DFT results

r²SCAN+rVV10 predicts that SnGeTe glass (atomic ratio Sn:Ge:Te = 5:36:59) (remark: a learned potential made the glass) has a vibrational specific heat (harmonic, T = 100 K) of 0.186 J/g·K, a vibrational specific heat (harmonic, T = 150 K) of 0.208 J/g·K, a vibrational specific heat (harmonic, T = 200 K) of 0.218 J/g·K, a vibrational specific heat (harmonic, T = 250 K) of 0.223 J/g·K, a vibrational specific heat (harmonic, T = 300 K) of 0.226 J/g·K and a vibrational specific heat (harmonic, T = 400 K) of 0.228 J/g·K.
r²SCAN+rVV10 gives Hf–Al–Zr–Nb–O glass (19.1 at.% Hf, 6.8 at.% Al, 5.8 at.% Zr, 2.4 at.% Nb and 65.9 at.% O) (remark: a learned potential made the glass) a vibrational specific heat (harmonic, T = 500 K) of 0.407 J/g·K and a vibrational specific heat (harmonic, T = 600 K) of 0.422 J/g·K.
r²SCAN+rVV10 predicts that Nb–Ti–O glass (18.5 at.% Nb, 11.8 at.% Ti and 69.7 at.% O) (remark: a learned potential made the glass) has a vibrational specific heat (harmonic, T = 100 K) of 0.212 J/g·K, a vibrational specific heat (harmonic, T = 150 K) of 0.328 J/g·K, a vibrational specific heat (harmonic, T = 200 K) of 0.419 J/g·K, a vibrational specific heat (harmonic, T = 250 K) of 0.488 J/g·K, a vibrational specific heat (harmonic, T = 300 K) of 0.539 J/g·K and a vibrational specific heat (harmonic, T = 400 K) of 0.606 J/g·K.
r²SCAN+rVV10 predicts that Si–B–O–N glass (39.2 at.% Si, 3.4 at.% B, 5.2 at.% O and 52.2 at.% N) (remark: a learned potential made the glass) has a vibrational specific heat (harmonic, T = 100 K) of 0.162 J/g·K, a vibrational specific heat (harmonic, T = 150 K) of 0.313 J/g·K, a vibrational specific heat (harmonic, T = 200 K) of 0.457 J/g·K, a vibrational specific heat (harmonic, T = 250 K) of 0.585 J/g·K, a vibrational specific heat (harmonic, T = 300 K) of 0.695 J/g·K and a vibrational specific heat (harmonic, T = 400 K) of 0.861 J/g·K.
r²SCAN+rVV10 gives amorphous Zn36Ga33W17In14 oxide (remark: a learned potential made the glass) a vibrational specific heat (harmonic, T = 100 K) of 0.193 J/g·K, a vibrational specific heat (harmonic, T = 150 K) of 0.272 J/g·K, a vibrational specific heat (harmonic, T = 200 K) of 0.331 J/g·K, a vibrational specific heat (harmonic, T = 250 K) of 0.376 J/g·K, a vibrational specific heat (harmonic, T = 300 K) of 0.410 J/g·K and a vibrational specific heat (harmonic, T = 400 K) of 0.454 J/g·K.
r²SCAN+rVV10 gives Si–B–O–N glass (33.9 at.% Si, 8.5 at.% B, 11.5 at.% O and 46.1 at.% N) (remark: a learned potential made the glass) a vibrational specific heat (harmonic, T = 100 K) of 0.167 J/g·K, a vibrational specific heat (harmonic, T = 150 K) of 0.319 J/g·K, a vibrational specific heat (harmonic, T = 200 K) of 0.464 J/g·K, a vibrational specific heat (harmonic, T = 250 K) of 0.595 J/g·K, a vibrational specific heat (harmonic, T = 300 K) of 0.707 J/g·K and a vibrational specific heat (harmonic, T = 400 K) of 0.880 J/g·K.
r²SCAN+rVV10 predicts that In–Si–Al–O glass (25.9 at.% In, 9.9 at.% Si, 2.3 at.% Al and 62 at.% O) (remark: a learned potential made the glass) has a vibrational specific heat (harmonic, T = 500 K) of 0.504 J/g·K and a vibrational specific heat (harmonic, T = 600 K) of 0.524 J/g·K.
r²SCAN+rVV10 predicts that amorphous Sb34As13Se53 (remark: a learned potential made the glass) has a vibrational specific heat (harmonic, T = 500 K) of 0.265 J/g·K and a vibrational specific heat (harmonic, T = 600 K) of 0.266 J/g·K.
r²SCAN+rVV10 predicts that Zn–Ga–Sn–O glass (23.3 at.% Zn, 17.1 at.% Ga, 3.5 at.% Sn and 56 at.% O) (remark: a learned potential made the glass) has a vibrational specific heat (harmonic, T = 500 K) of 0.557 J/g·K and a vibrational specific heat (harmonic, T = 600 K) of 0.574 J/g·K.
r²SCAN+rVV10 gives Al–Hf–O glass (18.2 at.% Al, 18.2 at.% Hf and 63.6 at.% O) (remark: a learned potential made the glass) a vibrational specific heat (harmonic, T = 500 K) of 0.454 J/g·K and a vibrational specific heat (harmonic, T = 600 K) of 0.473 J/g·K.
r²SCAN gives amorphous Fe69P24Mo7 (remark: a learned potential made the glass) a vibrational specific heat (harmonic, T = 500 K) of 0.455 J/g·K and a vibrational specific heat (harmonic, T = 600 K) of 0.460 J/g·K.
r²SCAN+rVV10 gives SiC:H glass (32 at.% Si, 63 at.% C and 5 at.% H, ρ = 2.462 g/cm³) (remark: a learned potential made the glass) a vibrational specific heat (harmonic, T = 100 K) of 0.184 J/g·K, a vibrational specific heat (harmonic, T = 150 K) of 0.352 J/g·K, a vibrational specific heat (harmonic, T = 200 K) of 0.513 J/g·K, a vibrational specific heat (harmonic, T = 250 K) of 0.656 J/g·K, a vibrational specific heat (harmonic, T = 300 K) of 0.778 J/g·K and a vibrational specific heat (harmonic, T = 400 K) of 0.966 J/g·K.